Simulation summary

With HSE06, we obtain for rhombohedral barium titanate (biaxially strained by +2% in the (0001) plane) a calculated band gap of 4.1 eV. When unstrained BaTiO3 (perovskite, P4mm) is measured, the band gap is 3.22 eV.
With PBE+D3(BJ), we obtain for β-InSe (P63/mmc) (+1% biaxial strain in the (0001) plane) a lowest optical phonon at the zone centre (negative if imaginary) of 17.81 cm⁻¹.